Relaxed structures from a DFT study of the reaction MoCp2Cl2* → MoCpCl2* + (Cp)* on Mo(110) precovered with 9.1 NH per nm²

They can include metastable forms and reference structures, such as a clean host or a free molecule. Learned potentials proposed many of the starting structures, and made any amorphous part.

A slab (H16Mo100N16), relaxed in rev-vdW-DF2 with the first 50 atoms held:
132
Lattice="13.6343 0 0 -4.5448 12.8545 0 0 0 27.5" pbc="T T F"
Mo 0 0 6
Mo 2.727 0 6
Mo 5.454 0 6
Mo 8.181 0 6
Mo 10.907 0 6
Mo -0.909 2.571 6
Mo 1.818 2.571 6
Mo 4.545 2.571 6
Mo 7.272 2.571 6
Mo 9.998 2.571 6
Mo -1.818 5.142 6
Mo 0.909 5.142 6
Mo 3.636 5.142 6
Mo 6.363 5.142 6
Mo 9.089 5.142 6
Mo -2.727 7.713 6
Mo 0 7.713 6
Mo 2.727 7.713 6
Mo 5.454 7.713 6
Mo 8.181 7.713 6
Mo -3.636 10.284 6
Mo -0.909 10.284 6
Mo 1.818 10.284 6
Mo 4.545 10.284 6
Mo 7.272 10.284 6
Mo 0.909 1.286 8.226
Mo 3.636 1.286 8.226
Mo 6.363 1.286 8.226
Mo 9.089 1.286 8.226
Mo 11.816 1.286 8.226
Mo 0 3.856 8.226
Mo 2.727 3.856 8.226
Mo 5.454 3.856 8.226
Mo 8.181 3.856 8.226
Mo 10.907 3.856 8.226
Mo -0.909 6.427 8.226
Mo 1.818 6.427 8.226
Mo 4.545 6.427 8.226
Mo 7.272 6.427 8.226
Mo 9.999 6.427 8.226
Mo -1.818 8.998 8.226
Mo 0.909 8.998 8.226
Mo 3.636 8.998 8.226
Mo 6.363 8.998 8.226
Mo 9.089 8.998 8.226
Mo -2.727 11.569 8.226
Mo 0 11.569 8.226
Mo 2.727 11.569 8.226
Mo 5.454 11.569 8.226
Mo 8.181 11.569 8.226
Mo 10.973 0.022 10.438
Mo 1.836 2.605 10.421
Mo 6.313 5.117 10.397
Mo 11.805 5.146 10.449
Mo 0.875 5.166 10.434
Mo 5.366 7.696 10.444
Mo 8.094 7.677 10.424
Mo 10.829 7.687 10.448
Mo -0.892 10.277 10.443
Mo 0.076 0.024 10.479
Mo 2.808 0.004 10.462
Mo 5.542 0.004 10.468
Mo 8.263 0.017 10.464
Mo -0.878 2.616 10.464
Mo 4.573 2.564 10.453
Mo 7.31 2.563 10.458
Mo 10.031 2.583 10.454
Mo 3.597 5.146 10.454
Mo 9.053 5.114 10.452
Mo -0.067 7.707 10.454
Mo 2.642 7.712 10.477
Mo -3.633 10.306 10.498
Mo 1.821 10.288 10.475
Mo 4.531 10.282 10.458
Mo 7.247 10.275 10.46
Mo 3.675 1.34 12.617
Mo 2.742 3.842 12.561
Mo 5.438 3.881 12.569
Mo 8.067 3.893 12.596
Mo 4.55 6.409 12.635
Mo 7.142 6.448 12.65
Mo 1.031 1.254 12.721
Mo 6.393 1.283 12.729
Mo 11.938 1.325 12.663
Mo 0.025 3.82 12.705
Mo 10.828 3.949 12.716
Mo 1.794 6.412 12.726
Mo 9.861 6.481 12.701
Mo -2.171 8.898 12.666
Mo 0.536 8.946 12.707
Mo 8.637 8.944 12.66
Mo 3.28 8.965 12.718
Mo 5.957 9.055 12.659
Mo -2.355 11.527 12.731
Mo 0.334 11.621 12.723
Mo 3.135 11.634 12.697
Mo 5.912 11.687 12.711
Mo 9.191 1.344 12.793
Mo -0.971 6.391 12.778
Mo 8.671 11.602 12.766
N 10.028 10.064 13.701
N 4.574 10.348 13.735
N -0.9 10.224 13.772
N 1.824 10.315 13.756
N 7.294 10.296 13.751
N 7.755 0.427 14.009
N 10.619 0.45 14.018
N 4.939 0.451 13.983
N -0.309 2.189 13.955
N 9.394 3.112 13.97
N -1.336 4.712 13.98
N -2.374 7.313 13.985
N 0.455 7.296 14.012
N 3.248 7.284 13.974
N 8.445 7.324 13.983
N -3.532 12.618 14.076
H 10.021 10.145 14.728
H -0.889 10.19 14.802
H 7.252 10.248 14.781
H 1.825 10.321 14.787
H 4.598 10.355 14.767
H 7.748 0.419 15.037
H 4.968 0.517 15.007
H 10.681 0.47 15.044
H -0.396 2.25 14.976
H 9.354 3.119 14.995
H -1.362 4.717 15.007
H 3.209 7.238 14.998
H -2.465 7.332 15.008
H 0.447 7.284 15.04
H 8.436 7.35 15.008
H -3.601 12.679 15.099
